Calculated properties

When SiI4/TaSi2(10-12) (Si-terminated) is calculated with rev-vdW-DF2 (remark: some starts fell apart, so it may be short-lived), the closest I(ads)–Ta(surf) contact is 3.01 Å, the closest I(ads)–Si(surf) contact is 3.09 Å and the d_max(I-Si) within the adsorbate is 2.59 Å.
When an O atom (bonded to 2 In and 1 Zn; to 2 In, 1 Ga and 1 Zn without the defect; 3.56 Å from the defect) at interstitial H (charge -1; as a hydroxyl; nearest metals Zn at 2.1 Å, Zn at 2.3 Å, Ga at 2.3 Å, In at 2.7 Å and In at 3.0 Å) in a-In–Ga–Zn–O with cation ratio In:Ga:Zn = 2:1:1 is calculated with LAK on r2SCAN geometries (remark: such values missed their lab check; a learned potential made the glass; it may ionize in a larger cell; metals trap two of the electrons, and in HSE06 such forms are almost never as stable as charge +1), the NQCC C_Q for ¹⁷O is 3.71 MHz.
When O_Ru in Ru(0001) (site depth 4.2 Å) (off-site relaxation of O) is calculated with BEEF-vdW on rescaled rev-vdW-DF2 geometries (remark: the same calculation in rev-vdW-DF2 missed its lab check on pure metals), the E_sub (O from H2O(g) − H2(g), Ru to Ru(s)) is 3.85 eV.
When 3-hexyne adsorbed on bare Pt(111) (1.07 nm² cell) is calculated with transition-state theory on optB88-vdW//r2SCAN+rVV10 (remark: not checked against measurements; its electronic state is in doubt), the Arrhenius E_a for molecular desorption at 250 °C is 2.73 eV, the log10 k_des (k_des in s⁻¹) for desorption of the intact molecule at 150 °C is -13.7, the log10 k_des (k_des in s⁻¹) for desorption of the intact molecule at 250 °C is -7.5, the log10 k_des (k_des in s⁻¹) for desorption of the intact molecule at 350 °C is -3.3 and the log10 k_des (k_des in s⁻¹) for desorption of the intact molecule at 450 °C is -0.2.
We ran r2SCAN+rVV10 on a 4-atom Pt cluster on a single sheet of h-BN (putative global minimum, unreacted with the surface) (remark: this method missed its lab check; a much lower form may have been missed) and found that its binding energy per atom relative to isolated adatoms (positive = bound) is 1.73 eV, its E_detach (one atom to an isolated adatom) is 2.63 eV, its formation energy per atom with respect to bulk metal is 2.67 eV, its cohesive energy per atom of the adsorbed cluster, including its bonding to the surface, vs. free atoms (positive = bound) is 3.44 eV and its E_2 + E_2 − E_N (adsorbed clusters, N the total number of atoms) is 3.71 eV.
We ran rev-vdW-DF2 on the reaction cyclo[CH2CH2CH2CH2CH2CH]* → cyclo[CH2CH2CH2CH2CHCH]* + H* on Ir(211) and found that its length of the breaking C-H bond in the transition state is 1.44 Å, its ν_imag of the transition state (magnitude, slab frozen) is 623 cm⁻¹, its Q_ads^TS (Bader, net) is 0.02 e and its zero-point energy contribution to the forward activation barrier is -0.13 eV.
When Al(acac)(CH3)2 adsorbed on Ni(111) (acac: acetylacetonate) is calculated with optB88-vdW//rev-vdW-DF2 (remark: the same calculation in rev-vdW-DF2 missed its lab check on binding energies; some starts fell apart, so it may be short-lived), the ΔG_ads (harmonic approximation, 200 °C, 10 Pa) is 0.17 eV, the ΔG_ads (harmonic approximation, 300 °C, 10 Pa) is 0.50 eV and the ΔG_ads (harmonic approximation, 400 °C, 10 Pa) is 0.82 eV.
When the gas-phase dissociative ionization e⁻ + Rh(allyl)2 → Rh(allyl) + allyl⁺ + 2 e⁻ is calculated with ωB97M-V//ωB97X-D3(BJ) (remark: not checked against measurements), the 0 K thermochemical threshold energy is 10.51 eV.